First-principles data

Calculations on CuTi35N36 (space group P4/mmm) with DFT-r2SCAN yield a B_0 of 294 GPa.
Calculations on tetragonal Y₂NH₃ (space group I4̄2d, No. 122) with DFT-r2SCAN yield a D_calc of 4.20 g/cm^3, an energy above the convex hull of competing phases of 59 meV/atom and a cohesive energy (E_coh) of 4.41 eV per atom.
With DFT-r2SCAN, we obtain for the (100) surface of Sc8InS4 (space group I4/m) a surface energy per unit area of 0.94 J m-2.
With DFT-r2SCAN, we obtain for monoclinic V₅O₉ (space group C2/c, No. 15) a B_0 of 121 GPa.
Calculations on the (0001) facet of rhombohedral Zr₃Ga₂N₂ (space group R3̄m, No. 166) with DFT-r2SCAN yield a work function Φ of 4.18 eV.
Calculations on monoclinic BaCa₄Si₂N₆ (space group C2/c, No. 15) with an estimate of Ce³⁺'s light (r2SCAN+U ΔSCF and a learned potential's force constants) yield an estimated Stokes shift for trivalent cerium of 0.66 eV and an est. emission FWHM per band (Ce³⁺ doublet, 300 K) of 333 meV.
With r2SCAN+rVV10, we obtain for the (210) surface of Ru2TaIn (space group Fm-3m) a work function Φ of 4.15 eV.
Calculations on orthorhombic RuTeS (space group Pbca, No. 61) with r2SCAN+rVV10 yield a D_calc of 7.73 g/cm^3, an energy above the convex hull of competing phases of 63 meV/atom and a cohesive energy (E_coh) of 4.60 eV per atom.
With DFT-r2SCAN, we obtain for tetragonal Cu₂VO₄ (space group I4₁/amd, No. 141) a B_0 of 87 GPa.
With r2SCAN+rVV10, we obtain for tetragonal In₂GeTe (space group P4̄m2, No. 115) a B_0 of 46 GPa.
With HSEsol, we obtain for gahnite (ZnAl₂O₄) a calculated bandgap energy of 6.06 eV.
With DFT-r2SCAN, we obtain for triclinic PbHf₄Zr₃O₁₆ (space group P1, No. 1) a modulus of elasticity in shear of 103 GPa and an E of 263 GPa.